At the GGA-PBE level, a neutral Al-site vacancy in ordered In0.5Al0.5N [I-42d] (supercell size: 32 atoms) shows a mean outward displacement of first-shell atoms from the defect site of 0.279 Å and a largest atomic shift in the host crystal of 0.280 Å.